Calculated properties

With harmonic transition-state theory on RPBE//rev-vdW-DF2, we obtain for the reaction NiCl₂(a) → NiCl(a) + Cl(a) on δ-Ni₂Si(100), Ni termination, b < a < c axis convention a log10 k_fwd (s⁻¹) at 200 °C of 10.4, a log10 k_fwd (s⁻¹) at 300 °C of 10.8, a log10 k_fwd (s⁻¹) at 400 °C of 11.1, a log10 k_b (s⁻¹ per site, unit coverages) at 300 °C of 9.9 and a log10 of the reaction probability per gas-surface collision at 300 °C of 0.0.

Calculations on rutile-type TiO₂ with 2 substitutional Al on the Ti sublattice and 1 vacancy on the O sublattice per 16-formula-unit cell (lowest arrangement found, (110) film strained 50% of the way to the lattice of RuO2, space group Cm, the ideal rutile cell's axes a ≤ b, single domain at 0 K and fixed strain) with DFT-PBEsol (remark: the same calculation in r2SCAN+rVV10 missed its lab check; the rutile cell can't hold a distortion that may lower it; for one orientation of the dopants; the cell is polar, so this may be a frozen ferroelectric's response; undoped rutile TiO2 comes out much too soft) yield an average static dielectric constant of 81.4, a through-thickness static relative permittivity of 87.2, an a-axis static dielectric constant of 76.9, a b-axis static k value of 76.9 and a static relative permittivity along the c axis of 90.3.

Calculations on the reaction SiCl3I* → SiCl3* + I* on Si-terminated Mo3Si(110) with optB88-vdW//rev-vdW-DF2 (remark: the same calculation in rev-vdW-DF2 missed its lab check; DFT didn't follow the whole path) yield a TS energy vs. gas-phase reactant of -0.67 eV.

Calculations on substitutional In on the Al site (In_Al) in monoclinic ordered Sc₀.₁₂₅Al₀.₈₇₅N (Cm, No. 8) (ordered alloy, Wyckoff position 2a, coordinated by 4 N at an average distance of 1.91 Å) with DFT-r2SCAN yield an unpaired-spin count for q = 0 of 0.0, an unpaired-spin count for q = -1 of 1, an unpaired-spin count for q = -2 of 0.0 and an on-site magnetic moment of In in the -1 charge state, integrated over the PAW sphere of 0.15 μB.